First-principles data

crystal	system	method	remark	atoms-in-molecules (AIM) charge on Ge in the ground state [e]	Bader charge on Ge in the core-hole state, including the charge of the hole [e]
clean Ge(100)-p(2×2) surface with asymmetric dimers	surface Ge atom (bonded to 3 Ge, and to I of the adsorbate; 0.5 Å below the adsorbate-free surface's top heavy atom) beside reacted HI (split into I (on Ge) and H (on Ge)), at a coverage of 0.78/nm²	r²SCAN on r²SCAN+rVV10 geometries	other products may be lower	0.23	-0.10